First-principles data

## Mn₆CN₂ (#162)
optPBE-vdW results
density of states within about 0.2 eV of the Fermi level: 0.810 states/eV per atom
spin polarisation near the Fermi level: 10.02 %
largest spin moment on one atom: 1.809 μB

## Cs2NaMnH6 (P-3m1), (11-20) surface, 12.4 Å film
HSE06 results
surface energy: 0.22 J/m2

## CaRh₂P₂ (#139), P-site As, x_As = 25%
HSE06 results
density of states within about 0.4 eV of the Fermi level: 0.400 states/eV per atom

## cubic InN, In-site Zr, x_Zr = 12.5%
HSE06 results
theoretical widest gap near the Fermi level: 0.665 eV
theoretical gap between filled and empty levels: 0.000 eV
lab value: undoped InN (zincblende, F-43m): band gap = 0.61 eV (direct)

## VO (001) (#129), film 17.9 angstroms in thickness
PBEsol+DMFT results
largest lasting moment of a d shell in the paramagnet: 1.021 μB
largest instantaneous moment of a d shell: 2.034 μB
mass enhancement of the quasiparticles: 1.890

## Ca₂CrNbO₆ (#14)
PBEsol results
remark: not the ground state
mean electron mass: 0.75 m_e

## FrNa₂P (100) (#59), film 5.0 angstroms in thickness
r2SCAN results
ionization energy: 2.26 eV

## Pt₂Pd₉Ag (#123), neutral O interstitial, 24-atom supercell, elemental reference states
r2SCAN+rVV10 results
defect formation energy: 1.04 eV

## Sn₂GeSi (001) (#11), 14.0-Å-thick slab passivated with hydrogen
HSE06 results
theoretical smallest direct gap: 1.008 eV

## SrHgSn (#36)
PBEsol results
lattice constant a: 4.918 Å
lattice constant b: 8.517 Å
lattice constant c: 8.004 Å

## AgCrTiS₄ (#10), Cr-site Cd, 1-in-4 replacement
PBEsol results
remark: doubtful: the moment doesn't fit the electron count, so bands are partly filled on this k-mesh
net spin moment of the cell: 8.457 μB
largest spin moment on one atom: 2.567 μB

## Ga₂SeS (#8), atomically thin sheet, number of layers: 2
vdW-DF-cx results
remark: doubtful
electron affinity: 3.66 eV

## YMnSiN, (100)-oriented slab, approximately 7 Å thick, indexed in the unit cell of the ordered structure
HISS results
theoretical band gap: 0.00 eV

## Rh₂AgSi (110) (#123), film 8.1 angstroms in thickness
MACE-MPA-0 (machine-learned potential) results
surface energy: 1.50 J/m2

## Ti₃MoCo₂ (101) (#123), film 8.6 angstroms in thickness
MACE-MPA-0 (machine-learned potential) results
surface energy: 2.48 J/m2

## Co2Pt6Ni4Al11Cd (Cm)
HISS results
remark: not the ground state
density of states within about 0.4 eV of the Fermi level: 0.216 states/eV per atom
spin polarisation near the Fermi level: -0.27 %
largest spin moment on one atom: 1.793 μB

## ScHf₂Pt₉ (#123), Hf-site Y, 1-in-8 replacement
r2SCAN results
substitution energy: 0.35 eV

## HP3-SiS₂
HSE06 results
elastic constant C44: 32.87 GPa
Poisson's ratio (Hill average): 0.200
longitudinal speed of sound in a polycrystal: 4.982 km/s
transverse speed of sound in a polycrystal: 3.052 km/s
elastic Debye temperature: 355.4 K

## TiPt (#62)
PBEsol results
energy of formation: -0.93 eV/atom

## BaScAuTe₃ (001) (#11), film 9.6 angstroms in thickness
rev-vdW-DF2 results
remark: doubtful: it includes the strain energy of another functional's geometry
surface energy: 0.39 J/m2

## RuPt₁₄Pd (#123), neutral missing Pt atom (site 1 of 5), 32-atom supercell, elemental reference states
PBEsol results
defect formation energy: 0.71 eV

## MnB₄ (010) (#58), film 16.0 angstroms in thickness
r2SCAN results
theoretical band gap: 0.00 eV

## Ta2Nb4Si5 (C2/c), neutral Si vacancy (next to 5 Nb, 3 Si and 2 Ta), 44-atom cell, from the pure elements
SOGGA results
remark: doubtful: it includes the strain energy of another functional's geometry
defect formation energy: 2.95 eV

## NbCl₃Br (#12), neutral Br self-interstitial, 30-atom host supercell
HSEsol results
theoretical widest gap near the Fermi level: 1.387 eV
theoretical gap between filled and empty levels: 1.387 eV
net spin moment of the cell: 1 μB
largest spin moment on one atom: 0.426 μB